{"formula": "tetragonal Pt10RhIr", "sg": "I4/mmm", "case": "P = 3 GPa", "xc": "LDA (VWN)", "electronic DOS in a window of about ±0.4 eV centered on the Fermi energy [states/eV per atom]": 1.465}
{"formula": "WMoPt2", "sg": "Pmm2", "xc": "PBEsol", "incompressibility [GPa]": 317}